{"compound": "Al3P2As", "space_group": "I-4m2", "system": "on the lattice of Ga3P2As", "method": "GFN1-xTB (tight binding)", "bulk modulus K [GPa]": 49}
{"compound": "Cs2NaGaF6", "space_group": "Fm-3m", "method": "PBE", "bulk modulus K [GPa]": 35}
{"compound": "Hf3Si3P8", "space_group": "C2", "method": "r2SCAN", "formation energy [eV/atom]": -0.4}
{"compound": "LuCuSn", "space_group": "P6_3mc", "system": "-0.8% biaxial strain in the (10-10) plane", "method": "PET-OMAD-S (machine-learned potential)", "strain energy per atom [meV atom⁻¹]": 1.194, "average in-plane normal stress (+ tensile, − compressive) [GPa]": -1.199}
{"compound": "CuZnCr4O8", "space_group": "I-4m2", "system": "+3.6% biaxial strain in the (100) plane, other dimensions held", "method": "PBEsol", "net magnetic moment μ [Bohr magnetons per atom]": 0.0}
{"compound": "ordered In0.5Ga0.5As", "space_group": "Fdd2", "method": "r2SCAN", "computed bandgap [eV]": 0.4, "expt.": "In0.5Ga0.5As (alloy, F-43m): band gap 0.75 eV"}
{"compound": "ordered CuIn0.5Al0.5O2", "space_group": "C2/m", "system": "+1.6% uniaxial strain along [010]", "method": "PET-MAD-S 1.6 (machine-learned potential)", "strain energy per atom [meV atom⁻¹]": 1.601, "uniaxial stress (+ tensile, − compressive) [GPa]": 2.742}
{"compound": "GaTe", "space_group": "F-43m", "method": "rev-vdW-DF2", "N(E) within ~0.2 eV of EF [states/eV per atom]": 0.885, "mean Fermi speed [10⁵ m/s]": 4.105, "energy relative to the P-6m2 phase [meV atom⁻¹]": 305.1}
{"compound": "NbMo", "space_group": "Cmmm", "system": "+1.8% shear strain between [010] and [001]", "method": "SCAN", "N(E) within ~0.2 eV of EF [states/eV per atom]": 0.601, "mean Fermi speed [10⁵ m/s]": 7.773, "strain energy per atom [meV atom⁻¹]": 2.194, "shear stress [GPa]": 2.288}
{"compound": "MgMnZnN3", "space_group": "Cc", "system": "-1.2% biaxial strain in the (100) plane", "method": "PBE", "N(E) within ~0.4 eV of EF [states/eV per atom]": 0.228, "spin polarization near the Fermi level [%]": 10.62, "highest spin magnetic moment among all atomic sites [μB]": 1.484, "strain energy per atom [meV atom⁻¹]": 2.913, "average in-plane normal stress (+ tensile, − compressive) [GPa]": -2.910}
{"compound": "silver hydrogen difluoride", "space_group": "R-3m", "method": "PBEsol+D3(BJ)", "V/N [Å3/atom]": 14}
{"compound": "aluminium antimonide", "method": "LDA", "computed bandgap [eV]": 1.2, "expt.": "band gap 1.6 eV (zincblende, 0 K)"}
{"compound": "Sb2FeAlO6", "space_group": "C2/m", "method": "PBEsol", "N(E) within ~0.2 eV of EF [states/eV per atom]": 0.298, "spin polarization near the Fermi level [%]": -63.22}
{"compound": "Ge3SnZr2O9", "space_group": "Cmmm", "system": "at 12 GPa", "method": "PBEsol", "V/N [Å3/atom]": 13}
{"compound": "TiMoN", "space_group": "P3m1", "method": "PBEsol", "ρ0λ within the basal plane [10⁻¹⁶ Ω m²]": 11.70, "ρ × λ parallel to the c axis [10⁻¹⁶ Ω m²]": 10.67}
{"compound": "Sr4Mg3NiF16", "space_group": "Cm", "method": "r2SCAN", "highest spin magnetic moment among all atomic sites [μB]": 1.770}
{"compound": "ZrSn3S8", "space_group": "R-3m", "method": "PBE", "harmonic mean of the directional hole effective masses [mₑ]": 0.885}
{"compound": "ordered In0.75Ga0.25As0.25Sb0.75", "space_group": "Pmm2", "system": "+5.4% shear strain between [100] and [010]", "method": "PET-MAD-S 1.6 (machine-learned potential)", "strain energy per atom [meV atom⁻¹]": 4.502, "shear stress [GPa]": 0.843}
{"compound": "zinc metasilicate", "space_group": "R32", "system": "+4.5% uniaxial strain along [11-20], other dimensions held", "method": "HSE06@PBE", "computed direct gap Eg,dir [eV]": 5.199}
{"compound": "GeTeO4", "space_group": "Cmmm", "system": "at 10 GPa", "method": "PBEsol", "computed bandgap [eV]": 0.3}
{"compound": "MnCo4Ni3", "space_group": "P-4m2", "system": "+3% biaxial strain in the (100) plane", "method": "PET-OMat-S (machine-learned potential)", "V/N [Å3/atom]": 11}
{"compound": "SnGe2O6", "space_group": "C2", "system": "-1% biaxial strain in the (010) plane", "method": "LDA", "remark": "doubtful: it relaxed to a cell whose proportions differ from the given one's by over 8%", "V/N [Å3/atom]": 13}
{"compound": "Sn2SbVO6", "space_group": "Amm2", "method": "r2SCAN", "remark": "doubtful", "harmonic mean of the directional hole effective masses [mₑ]": 0.458}
{"compound": "PbCdSe2", "space_group": "P3m1", "method": "PET-OMat-S (machine-learned potential)", "lowest zone-center optical phonon frequency (negative if imaginary) [cm⁻¹]": 20.83}
{"compound": "NiN6H12O4", "space_group": "C2/m", "system": "+3.6% uniaxial strain along [010], other dimensions held", "method": "r²SCAN+rVV10", "highest spin magnetic moment among all atomic sites [μB]": 1.576, "strain energy per atom [meV atom⁻¹]": 0.611, "uniaxial stress (+ tensile, − compressive) [GPa]": 1.339}
{"compound": "Ca2TiTeO6", "space_group": "C2/m", "method": "PBE", "lattice parameter a [Å]": 9.706, "b lattice parameter [Å]": 5.693, "c-axis length [Å]": 5.661, "crystal density [g/cc]": 4.522, "mean NN distance [Å]": 2.076, "β (conventional cell) [deg]": 124.4}
{"compound": "Pb2ZrTiO6", "space_group": "Imm2", "method": "PBE", "formation energy [eV/atom]": -2.4}
{"compound": "ZrSSe", "space_group": "P3m1", "system": "-2.4% uniaxial strain along [11-20]", "method": "GFN1-xTB (tight binding)", "remark": "doubtful: it relaxed to a cell whose proportions differ from the given one's by over 8%", "lowest zone-center optical phonon frequency (negative if imaginary) [cm⁻¹]": 122.5}
{"compound": "TiMoNb2Co8", "space_group": "P3m1", "method": "SevenNet-0 (machine-learned potential)", "remark": "without LO-TO splitting", "ω_max(Γ) [cm⁻¹]": 334}
{"compound": "nickel(II) chromate", "space_group": "Cmcm", "system": "+1% uniaxial strain along [100]", "method": "CHGNet 0.3.0 (machine-learned potential)", "strain energy per atom [meV atom⁻¹]": 0.351, "uniaxial stress (+ tensile, − compressive) [GPa]": 0.917}
{"compound": "TiV3O8", "space_group": "P2/m", "system": "-0.75% biaxial strain in the (001) plane", "method": "PBEsol", "N(E) within ~0.4 eV of EF [states/eV per atom]": 0.448, "spin polarization near the Fermi level [%]": 76.12, "highest spin magnetic moment among all atomic sites [μB]": 1.125, "strain energy per atom [meV atom⁻¹]": 1.153, "average in-plane normal stress (+ tensile, − compressive) [GPa]": -2.305}
{"compound": "HfZr3TiN5", "space_group": "Cm", "system": "+2.4% uniaxial strain along [001], other dimensions held", "method": "PBE", "N(E) within ~0.2 eV of EF [states/eV per atom]": 0.370}